[one-shot HSE06 on r2SCAN+rVV10 orbitals and geometries] free-standing HfO2 slab (parent phase: polar orthorhombic Pca21, orientation: (010), cation layers: 6), polar axis along c, 1 NH3 adsorbed on each surface per 26 Å² cell (remark: not checked against measurements; sensitive to the arrangement of H): ionization energy shift with respect to the bare film (referenced to the bulk band edge, average of both faces) = -2.07 eV